Simulation summary

| crystal | case | theory | remark | non-dissociative adsorption energy (negative if bound) [eV] |
|---|---|---|---|---|
| amorphous SiO2 surface bearing 4.1 OH groups per nm² | trimethylindium adsorbed on a full inhibitor layer of (dimethylamino)trimethylsilane (bound by SiMe3(NMe2) + H* → SiC3H9* + C2H7N; 2.8 per nm²), 1.45 nm² supercell | rev-vdW-DF2//r²SCAN+rVV10 | not checked against measurements; one patch of a glass that a learned potential made; the slab has a lower form | -0.43 |